Calculated properties

According to mBJ, In_Mg in wurtzite MgTe (substituted fraction x = 1/18) (remark: doubtful) has a M_tot per cell of 0.948 μ_B.
According to PBE+D3(BJ), a sheet of 1T-HfS2 (P-3m1) (3 layers) has an energy of cleavage of 0.42 J/m2.
According to optB88-vdW, trigonal SnGe₄C (P3m1) has a D(E) averaged from about 0.2 eV below to about 0.2 eV above EF of 0.165 states/eV per atom.
At the hybrid DFT (HSE06) level, a freestanding sheet of trigonal Sn₂SSe₃ (P3̄m1) (2-layer) shows a computed lowest direct bandgap of 1.501 eV.
At the DFT-LDA level, monoclinic Bi₂Sb₂Se₃STe₂ (Pm) shows a formation energy per atom of -0.21 eV/atom.
At the vdW-DF-C09 level, orthorhombic Co₄Pt₂TiNiAl₈ (Imm2) shows a D(E) averaged from about 0.4 eV below to about 0.4 eV above EF of 0.530 states/eV per atom and an alloy formation enthalpy from the Amm2 parent compounds Co₂PtNiAl₄ and Co₂PtTiAl₄ of 1.708 meV per atom.
According to DFT-LDA, monoclinic BiSb₃STe₂Se₃ (Cm) (remark: doubtful: it includes the strain energy of another functional's geometry) has an alloy formation enthalpy from the Cm parent compounds BiSb₃STe₅ and BiSb₃SSe₅ of 19.59 meV per atom.
At the PET-OMAD-S (machine-learned potential) level, the (010) surface of Ca2AgGe (Amm2) (3.9 Å film) shows a surface energy σ of 0.67 J/m2.
At the DFT (r2SCAN) level, the (001) surface plane of tetragonal AgCuSn (I4/mmm) (thickness t = 6.4 Å) shows a surface energy σ of 0.46 J/m2.
At the PBE0@PBE level, hexagonal NaBaPdH₃ (P6₃/mmc) shows a computed largest gap near EF of 3.063 eV and a computed HOMO-LUMO gap of 3.063 eV.
According to DFT (PBEsol), the (010) surface plane of monoclinic ZrTiSiGe (P2₁/m) (thickness t = 3.7 Å) has a work function φ of 4.02 eV.
According to DFT (PBEsol), tetragonal YNi₂B₂C (I4/mmm) has a formation energy per atom of -0.56 eV/atom.
According to DFT (PBEsol), orthorhombic Ba₂ZrTiO₆ (Amm2) has a conduction-band effective mass of 0.66 m₀.
At the DFT-LDA level, trigonal Ti₂SSe₂Te (P3̄m1) shows a D(E) averaged from about 0.4 eV below to about 0.4 eV above EF of 0.631 states/eV per atom.
According to DFT (PBEsol), orthorhombic WMo₃N₂ (Imm2) has a cell parameter a of 4.178 angstrom, a b-axis length of 4.203 angstrom, a lattice constant c of 8.110 angstrom, a calculated density of 11.66 g/cc, an average distance from each atom to its closest neighbor of 2.095 angstrom and a minimum nearest-neighbour distance of 2.085 angstrom.
At the DFT (r2SCAN) level, neutral V_W in tetragonal WTaO₄ (P4̄2₁m) (calculated in a cell of 24 atoms) shows a mean outward NN displacement Δr around the defect of 0.187 angstrom and a maximum change in position of a host atom of 0.285 angstrom.
At the PET-MAD-S 1.6 (machine-learned potential) level, monoclinic Pt₄Pd (C2/m) shows a lowest Γ-point phonon frequency excluding acoustic modes (imaginary reported as negative) of 68.23 1/cm.
According to BLYP, tetragonal W₂Mo (I4/mmm) has a computed bandgap energy of 0.00 eV.
According to DFT (PBE), the (101̄1) surface plane of rhombohedral GeSb₂Te₄ (thickness t = 3.7 Å) has a surface energy σ of 0.30 J/m2.
According to DFT (PBE), the (110) surface plane of tetragonal NiFe (P4mm) (thickness t = 7.1 Å) has a D(E) averaged from about 0.2 eV below to about 0.2 eV above EF of 1.048 states/eV per atom, a spin polarisation of the electronic states near the Fermi level of -66.01 % and a largest on-site spin moment of 2.965 μ_B.
At the PET-OMat-S (machine-learned potential) level, the (112̄0) surface plane of rhombohedral VCoNiSi₃ (R3m) (thickness t = 3.8 Å) shows a surface energy σ of 1.88 J/m2.
According to WC, tetragonal Mg₂SeS (P4/mmm) (remark: doubtful: it includes the strain energy of another functional's geometry) has an alloy formation enthalpy from the Fm3̄m parent compounds MgS and MgSe of 21.55 meV per atom.
At the HSE06@PBE level, a freestanding sheet of trigonal SiH (P3̄m1) (1 monolayer) shows an ionization potential of 5.51 eV.
According to DFT-LDA, tetragonal Ta₂GaAg₅ (P4̄m2) has a D(E) averaged from about 0.4 eV below to about 0.4 eV above EF of 0.555 states/eV per atom.